Computed values

Crystal & Space group & Case & measured & Method & Remark & Result \\
\hline
InGa$_{3}$C$_{3}$ & P$\bar{6}$m2 & (11$\bar{2}$0) slab, 8.6 Å film & - & DFT-PBEsol & - & surface energy 1.49 J/m2 \\
SrPdZnSi$_{2}$ & I$\bar{4}$m2 & (100) slab, 4.3 Å film & - & DFT (LDA) & - & work function 3.41 eV \\
Sc$_{3}$In$_{2}$GaN$_{6}$ & C2/m & - & - & DFT-PBEsol & doubtful & hole mass (harmonic mean over directions) 0.164 m_e \\
Ti$_{3}$InO$_{6}$ & R3 & - & - & SevenNet-0 (machine-learned potential) & - & volume 11.5 Å³/atom \\
Y2Sc3N5 & I4/mmm & - & - & PET-OMat-S (machine-learned potential) & without LO-TO splitting & top optical phonon 619 cm-1 \\
Nb$_{2}$MoReS$_{8}$ & Pmm2 & - & - & DFT (LDA) & doubtful: it includes the strain energy of another functional's geometry & energy of formation -1.02 eV/atom \\
SnSiO$_{4}$ & Cmmm & tin-site indium, 1 in 4 & - & DFT (LDA) & - & substitution energy 2.01 eV \\
HfTaCN & R3m & neutral hydrogen interstitial defect, 28-atom cell & - & DFT (LDA) & - & density of states within about 0.4 eV of the Fermi level 0.281 states/eV per atom \\
Al$_{4}$As$_{3}$F$_{3}$ & Cm & - & - & DFT-PBE & - & lattice constant a 13.39 Å; lattice constant b 3.966 Å; lattice constant c 7.020 Å; density 3.471 g/cm³; mean distance to the nearest neighbour 2.072 Å; β of the conventional cell 90.84 ° \\
In$_{4}$Sb$_{3}$As & P$\bar{4}$3m & neutral vacancy on the arsenic sublattice, 32-atom cell & - & DFT-PBEsol & - & mean outward shift of the defect site's first shell of neighbours -0.308 Å; largest shift of a host atom 0.308 Å \\
Ta3NbSi4C8 & P3m1 & - & - & PET-MAD-S 1.6 (machine-learned potential) & - & energy of formation -0.12 eV/atom \\
Nb$_{3}$Co$_{8}$ & C2/m & - & - & DFT-PBE & - & density of states within about 0.4 eV of the Fermi level 1.168 states/eV per atom; spin polarisation near the Fermi level -39.99 %; largest spin moment on one atom 0.982 μB \\
In$_{3}$Ga$_{3}$Se$_{2}$Te$_{4}$ & Cm & - & - & DFT (LDA) & - & theoretical smallest direct gap 0.455 eV \\
orthorhombic tridymite (silica) & C222$_{1}$ & (110) slab, 13.2 Å film & SiO2 (amorphous): ionisation energy = 9.4 eV & HSE06@PBE & - & ionization energy 7.85 eV \\
MgZn$_{5}$O$_{6}$ & Cm & zinc-site copper (site 5 of 5), 1 in 15 & - & MACE-MPA-0 (machine-learned potential) & - & substitution energy 2.21 eV \\
Al$_{3}$Sb$_{2}$As & P3m1 & (11$\bar{2}$0) slab, 8.6 Å film & - & SCAN & doubtful: it includes the strain energy of another functional's geometry & surface energy 0.66 J/m2 \\